DFT results

Calculations on W at an interstitial site in monoclinic HfO2 (space group P2_1/c) (charge +1, spin 1/2, about C1 symmetry, nucleus: Hf with 7 O at 2.04 to 2.26 Å, 4.94 Å from the atom with the most spin) with HSE (remark: hardly checked against measurements for such a metal; the isotropic part lacks core polarization) yield a principal component of A(¹⁷⁷Hf) with the smallest absolute value of 17.0 MHz, a hafnium-177 hyperfine interaction tensor eigenvalue with the middle absolute value of 17.2 MHz and a ¹⁷⁷Hf A-tensor eigenvalue of largest magnitude of 20.1 MHz.